Simulation summary

1. Cd in Fm-3m, (001) surface, 9.0 Å film: GGA-PBE mean distance to the nearest neighbour 3.191 Å, shortest distance between two atoms 3.191 Å
2. (010)-oriented Pt2GeSi surface in Pmc21, orthorhombic, 18.2 Å film: GGA-PBE mean distance to the nearest neighbour 2.430 Å, distance between the film's outermost nuclei 16.80 Å, shortest distance between two atoms 2.343 Å
3. Ni3Fe in Pmmn, (100) surface, 6.0 Å film: GGA-PBEsol mean distance to the nearest neighbour 2.425 Å, distance between the film's outermost nuclei 3.999 Å, shortest distance between two atoms 2.420 Å
4. (11-20)-oriented InCuAgPd surface in P3m1, trigonal, 6.1 Å film: GGA-PBE mean distance to the nearest neighbour 2.602 Å, distance between the film's outermost nuclei 5.027 Å, shortest distance between two atoms 2.481 Å
5. FeNiGe2 in Pmn21, (010) surface, 16.4 Å film: GGA-PBEsol (remark: doubtful) mean distance to the nearest neighbour 2.330 Å, distance between the film's outermost nuclei 15.68 Å, shortest distance between two atoms 2.308 Å
6. (11-20)-oriented Zn2SSe surface in R3m, rhombohedral, 5.9 Å film: GGA-PBE mean distance to the nearest neighbour 2.336 Å, distance between the film's outermost nuclei 4.376 Å, shortest distance between two atoms 2.278 Å
7. (100)-oriented Al2Ga3AsSb4 surface in Imm2, orthorhombic, 8.6 Å film: r²SCAN mean distance to the nearest neighbour 2.588 Å, distance between the film's outermost nuclei 7.443 Å, shortest distance between two atoms 2.428 Å
8. (10-10)-oriented dhcp palladium surface, 4.7 Å film: GGA-PBEsol mean distance to the nearest neighbour 2.637 Å, distance between the film's outermost nuclei 2.340 Å, shortest distance between two atoms 2.637 Å
9. (110)-oriented AlFeCo2 surface in Fm-3m, cubic, 8.0 Å film: GGA-PBEsol mean distance to the nearest neighbour 2.387 Å, distance between the film's outermost nuclei 6.236 Å, shortest distance between two atoms 2.359 Å
10. CuPt-ordered InAlP2 in R3m, (11-20) surface, 4.0 Å film: GGA-PBE mean distance to the nearest neighbour 2.367 Å, distance between the film's outermost nuclei 2.655 Å, shortest distance between two atoms 2.310 Å
11. SnCd2S3 in P21/m, monoclinic: GGA-PBE (remark: doubtful) mean distance to the nearest neighbour 2.754 Å
12. CaAg in Cmcm, (100) surface, 8.2 Å film: GGA-PBE mean distance to the nearest neighbour 2.987 Å, distance between the film's outermost nuclei 5.951 Å, shortest distance between two atoms 2.845 Å
13. (100)-oriented W3Ti2 surface in C2/m, monoclinic, 19.3 Å film: GGA-PBEsol mean distance to the nearest neighbour 2.640 Å, distance between the film's outermost nuclei 17.65 Å, shortest distance between two atoms 2.495 Å
14. Pt2SSe2Te in P3m1, trigonal, 2D sheet, 1 layer: PBE+D3(BJ) mean distance to the nearest neighbour 2.530 Å, height between the outermost atoms 7.735 Å, lattice constant a 3.770 Å
15. Sn2AgAu, film with its surfaces parallel to the (10-10) planes, about 7 Å thick, with Pd for the outermost Sn: LDA mean distance to the nearest neighbour 2.630 Å, height between the outermost atoms 4.178 Å, distance from a replaced site to the nearest atom of the rest of the film 2.641 Å
16. (11-20)-oriented InHg surface in R-3m, rhombohedral, 9.3 Å film: GGA-PBE mean distance to the nearest neighbour 3.082 Å, distance between the film's outermost nuclei 7.514 Å, shortest distance between two atoms 3.048 Å